MgAl₂Te₄ (#121), for T = 600 K / r2SCAN+rVV10 / median free path (heat carriers) 23 nm / median speed (heat carriers) 1.8 km/s / median lifetime (heat carriers) 12 ps
FrGeCl₃ (#160) / r2SCAN+rVV10 / highest phonon frequency 304 cm-1 / highest longitudinal phonon frequency at gamma 293 cm-1 / mean phonon frequency 113 cm-1 / Debye temperature of the mean phonon frequency 218 K / widest phonon gap 31 cm-1 / zero point energy 21.1 meV/atom